| crystal | system | theory | remark | bond length O-Si [Å] | bond length O-Sn (to the adsorbate) [Å] |
|---|---|---|---|---|---|
| hydroxylated α-cristobalite SiO2(101) (single silanols, 4.9 OH/nm²) | surface O atom (bonded to Si, and to Sn of the adsorbate; 0.4 Å below the adsorbate-free surface's top heavy atom) beside the adsorbed product of the step O-Sn(NMe2)3* + H → O-Sn(NMe2)2* + HNMe2 (earlier: Sn(NMe2)4 binds at O-H and loses NMe2 as HNMe2), adsorbate coverage of 0.61 per nm² | r²SCAN+rVV10 | the product may have lower forms | 1.59 | 2.00 |